compound, symmetry, case, method, remark, highest spin magnetic moment among all atomic sites [μ_B]
Fe₃MnNa₃O₈, R-3m, -, PBE+U, -, 4.280
V9Ga8Al4, C2/m, -, DFT-PBE, -, 0.000
SrCr2Nb2O9, Cmc21, -, DFT (r2SCAN), -, 2.910
FeO₄Sb, Cmmm, +2.4% axial strain along [010] at fixed cross-section, hybrid DFT (HSE06), -, 4.071
Hf₂NbO₈V, I-4, at the lattice parameters of AlHf₂NbO₈, TPSS, -, 1.762
AlLa₂O₆Ru, P4/mmm, external pressure of 2.5 GPa, DFT-PBE, doubtful, 0.000
HfNbTi2O8, Pm, -, DFT-PBE, -, 0.280
Co₁₁GeSi₄, Pm-3m, -, DFT-PBE, -, 1.380
CoMg₃O₄, Pm, -, hybrid DFT (HSE06), -, 2.471
Li₃O₅RuV, P-1, -, PBE+U, -, 1.860
Ba3Cr2O8, R-3m, -, DFT (LDA), -, 0.707
Ca₂Mn₂O₅, Pbam, -, hybrid DFT (HSE06), not the ground state, 3.202